Simulation summary

We ran ωB97X-D3(BJ) on gaseous InMe2(CH2SiMe3)⁻ (doublet, anion of: dimethyl(trimethylsilylmethyl)indium) and found that its min. In-C distance (centre to ligand) is 2.227 Å, its longest In(center)–C(ligand) distance is 2.247 Å, its minimum bond angle θ(C–In–C) is 107 ° and its largest C–In–C bond angle is 112 °.

We ran r2SCAN+rVV10 on calcium-doped tetragonal HfO₂ (space group P42/nmc) with Ca on 3.12% of its cation sites and compensating vacancies on 1.56% of its O sites (ε_xx = ε_yy = 0% referred to the polar phase's (111) plane, this phase's own lowest-energy orientation, one SQS realization, Hf₃₁CaO₆₃) (remark: not checked against measurements; the tetragonal cell is distorted, and is tetragonal only on average) and found that its minimum pseudocubic lattice parameter is 5.065 Å, its intermediate edge length of the pseudocubic cell is 5.079 Å and its long-axis lattice parameter of the pseudocubic cell is 5.165 Å.

When the reaction HfCp2Cl2 → C10H9Cl2Hf* + H* (by C-H scission; HfCp2Cl2 = dichlorobis(cyclopentadienyl)hafnium) at a full inhibitor layer of aniline (bound by aniline → C6H6N* + ½ H2; 1.9 per nm²) on clean Ru(0001) (slab cell with a surface area of 1.57 nm²) is calculated with r2SCAN+rVV10, the atoms-in-molecules (AIM) charge of the reacting Ru atom at the transition state is 0.07 e, the atoms-in-molecules (AIM) charge of the reacting C atom at the transition state is -0.23 e and the atoms-in-molecules (AIM) charge of the reacting H atom at the transition state is 0.00 e.

When an O atom (neighbours Ga at 1.84 Å (which has 4 O), Zn at 1.94 Å (4 O), In at 2.14 Å (6 O); 3.08 Å from the defect) at an O vacancy (charge +2; the missing O was bonded to 1 Ga and 2 Zn; nearest metals Ga at 2.0 Å, Zn at 2.1 Å, Zn at 2.7 Å, Ga at 3.1 Å and Ga at 3.1 Å) in a-InGaZnO₄ model prepared by cooling at 3 K/ps is calculated with HSE06 ΔSCF on r2SCAN geometries (remark: not checked against measurements; a learned potential made the glass; the structure isn't a minimum in HSE06; includes a lasting rearrangement of the glass; without the cell's charged background, about 0.2 eV higher per unit of positive charge), the O 1s core-level binding energy shift relative to the O average in the defect-free film is -0.27 eV.

We ran PBE0-D3(BJ)//ωB97X-D3(BJ) on gaseous SnClI (name: chloroiodotin) (remark: not checked against measurements; probably a little low, as the bonds to iodine come out too short) and found that its electron affinity at the fixed neutral geometry is 1.52 eV and its VDE of the anion is 1.83 eV.

We ran PBEsol on the band of the O-C stretch of CH3 bonded to O (mixed with the bend of OH bonded to two Al and Hf; one mode per cell) at the reacting site after the step O-H* + Hf(MeCp)2Me(OMe) → O-Hf(MeCp)2(OMe)* + CH4 on (0001)-oriented α-Al₂O₃ with a hydroxylated surface (15.3 bridging OH sites/nm²) (A_cell = 1.4 nm²) (remark: such values missed their lab check in r2SCAN+rVV10; the product may have lower forms) and found that its harmonic normal-mode frequency is 1119 cm^-1.

When polar orthorhombic (Pca21) ZrO₂ with Mg on 3.12% of the cation sites and compensating vacancies on 1.56% of the O sites (0% biaxially strained (111) film, disorder represented by a single Zr₃₁MgO₆₃ SQS, concerted polarization flip via Pbcm as the oxygens pass between cations from one side of their plane to the other) is calculated with r²SCAN (remark: not checked against measurements), the polarization reversal barrier is 138.2 meV per formula unit, the end-point energy difference of the switching path (final minus initial) at fixed dopant arrangement is 0.0 meV per formula unit and the ferroelectric polarization P_s along c, half of the total reversal 2P_s is 67.0 μC/cm².

When the Al primary knock-on atom (PKA) in AlN (aluminum nitride) (space group P6₃mc) (wurtzite, PKA bonded to 4 N, 192-atom supercell at 0 K, launched away from a bonded neighbor about 3° off that bond axis, 67° from the direction to a bonded neighbor, 72° from the c axis, impact parameter 1.3 Å with the Al atom 4.2 Å ahead, single trajectory at a PKA energy of 29.7 eV) is calculated with RPBE on r2SCAN geometries (remark: not checked against measurements), the trajectory maximum of E_pot − E_pot(perfect crystal) is 22.26 eV.

When a freestanding 2H-phase WS₂ monolayer with one W atom replaced by Nb under 2% in-plane biaxial tension is calculated with r2SCAN+rVV10 + spin-orbit coupling (remark: such values missed their lab check), the (+/0) CTL above the VBM is -0.29 eV, the donor ionization energy (+/0) is 1.71 eV, the ε(+1/0) − E_vac is -6.08 eV, the acceptor ionization energy (0/-) is 0.50 eV, the (0/-) CTL below the CBM is 0.93 eV and the ε(0/-1) − E_vac is -5.29 eV.

When rock salt Al0.83Sc0.17N with In on 2.08% of the cation sites (stress-free, one quasi-random Al39Sc8InN48 cell) is calculated with HSE06 on r2SCAN+rVV10 geometries (remark: the same calculation in r2SCAN+rVV10 missed its lab check), the energy relative to the wurtzite phase is 228.3 meV per formula unit.

When Si replacing N in wurtzite GaN (space group P6₃mc) (N_defect = 1e20 cm^-3, charge state -1, free-carrier scattering omitted) is calculated with HSE06 (partly with r2SCAN force constants) + T-matrix and Boltzmann transport (remark: the same calculation in r2SCAN missed its lab check on dopants that give free carriers; the defect's scattering is probably a little low; the change in the bonds probably reaches beyond the atoms calculated), the average rate of phonon scattering by defects at 1 THz from bond-stiffness changes alone is 0.084 ns⁻¹, the average rate of phonon scattering by defects at 1.5 THz from bond-stiffness changes alone is 0.45 ns⁻¹, the average rate of phonon scattering by defects at 2 THz from bond-stiffness changes alone is 1.6 ns⁻¹, the average rate of phonon scattering by defects at 3 THz from bond-stiffness changes alone is 13 ns⁻¹, the average rate of phonon scattering by defects at 4 THz from bond-stiffness changes alone is 95 ns⁻¹ and the average rate of phonon scattering by defects at 6 THz from bond-stiffness changes alone is 72 ns⁻¹.

We ran r²SCAN on a-InGaZnO (In:Ga:Zn = 10:1:1) with one O atom replaced by N (Fermi level at E_c, reference states 1/2 N₂ and 1/2 O₂, first shell of the O site before defect formation: Zn 1.97 Å, In 2.13 Å, Ga 2.15 Å, In 2.21 Å) (remark: a learned potential made the glass; not checked against measurements, and a related check on crystals missed; one site in one model) and found that its energy required to form the defect in charge state +1 is 4.86 eV and its energy required to form the defect in charge state -1 is 4.69 eV.

When the aqueous equilibrium [Hf(C2H3O2)(OH)3(H2O)2] ⇌ [Hf(C2H3O2)(OH)4(H2O)]⁻ + H⁺ (ligand, in any protonation state: acetate) is calculated with LC-ωPBE-D3(BJ)/SMD//B3LYP-D4 with no outer waters and a literature proton hydration energy (remark: the same calculation in ωB97M-V/SMD missed its lab check; the method's mean absolute error on like measurements is 4.1 log units), the −log₁₀ K_a (T = 25 °C) is 8.8.

When the reaction H* + H* → H2(g) (recombinative desorption) at neighbouring atoms of two dimers in one row (Si-H and Si-H) on H-covered Si(001)-2×1, with one C atom just under the site (2.36 nm² cell) is calculated with HSE06-D3(BJ)//r2SCAN+rVV10 (remark: not checked against measurements), the energy change of reaction, final state = separated products is 2.42 eV, the E_rxn, adsorbed final state, no desorption is 2.33 eV and the E_des (product) is 0.08 eV.

When Al–Ta vacancy pair in Al₃Ta intermetallic (space group I4/mmm) (TiAl3 prototype, Pearson symbol tI8) is calculated with RPBE (remark: not checked against measurements), the binding energy E_b (positive if bound) for Al vacancy and Ta vacancy is 0.08 eV.

When a F interstitial defect in monoclinic Ga₂O₃ is calculated with r2SCAN with HSE06 band edges (remark: a lower state may be missing), the ZPL (e⁻ capture at q = 0) is 2.66 eV, the Franck–Condon shift for electron capture at charge 0 is 1.55 eV, the mean phonon energy of the q → q − 1 electron-capture transition with q = 0 is 70 meV, the Huang–Rhys factor S (lower bound, electron capture, q = 0) is 22.1, the classical barrier height E_b for radiationless electron capture at defect charge 0 is 0.20 eV and the free-to-bound emission linewidth at 300 K (electron capture in charge state 0) is 0.83 eV.